Simulation summary

ordered ZnSnSb₁.₅P₀.₅ in C2, (1 1 0)-oriented surface, half a plane of Zn termination above Sb and, on the other side, half a plane of Zn termination above Sb and Sn
functional: r²SCAN+rVV10
mean surface energy: 0.76 J/m²
mean tensile surface stress averaged over directions: 1.1 N/m